DFT results

Formula & Symmetry & System & Theory & Result \\
\hline
CaLa2Te4 & I-42d & electrons & HSE06+SOC & thermoelectric power at 900 K and a carrier density of 1e+18 cm⁻³ -676 μV/K; thermoelectric power at 900 K and a carrier density of 1e+19 cm⁻³ -480 μV/K; thermoelectric power at 900 K and a carrier density of 1e+20 cm⁻³ -296 μV/K; thermoelectric power at 900 K and a carrier density of 1e+21 cm⁻³ -136 μV/K \\
YCu2ScO4 & P-3m1, no. 164 & n-type conduction & HSE06+SOC & thermoelectric power at 900 K and a carrier density of 1e+18 cm⁻³ -722 μV/K; thermoelectric power at 900 K and a carrier density of 1e+19 cm⁻³ -524 μV/K; thermoelectric power at 900 K and a carrier density of 1e+20 cm⁻³ -327 μV/K; thermoelectric power at 900 K and a carrier density of 1e+21 cm⁻³ -144 μV/K \\
Hf3Te2 & I4/mmm, no. 139 & - & PBEsol+SOC & temperature coefficient of resistivity at 300 K 0.34 % per K; volume resistivity at 77 K 14 μΩ cm; ρ_wire (8 nm, 300 K, best of three axes) 68 μΩ cm; current-weighted electron mean free path at 300 K 4.7 nm; Drude momentum relaxation time at 300 K 8.6 fs; κ_el at 300 K from the Wiedemann–Franz relation 11 W/(m K) \\
InGa7Sb8 & F-43m, no. 216 & - & HSE06+SOC & n_i at 300 K 3.2e+14 per cm³; n_i at 600 K 6.6e+16 per cm³; n_i at 900 K 6.7e+17 per cm³ \\